Simulation summary

amorphous InGaZnO4 with a low mass density of 4.75 g cm⁻³, O atom (bonded to 2 In and 2 Zn; 3.17 Å from the defect) at an O vacancy (charge +2; the missing O was bonded to 2 In, 1 Ga and 1 Zn; nearest metals Ga at 2.1 Å, In at 2.2 Å, In at 2.7 Å, Zn at 2.9 Å and Ga at 3.1 Å) by r²SCAN (remark: such values missed their lab check; a learned potential made the glass; includes a lasting rearrangement of the glass) -> quadrupole coupling C_Q of ¹⁷O -2.10 MHz, field-gradient asymmetry η 0.49